Calculated properties

Formula	Case	Theory	Remark	d_min(La–X), X = any neighbouring atom [Å]
additional lanthanum atom in the amorphous WO3 matrix	q = +3, ensemble mean over amorphous models, lowest-energy site in each	r²SCAN	this method missed its lab check; a learned potential made the glass	2.33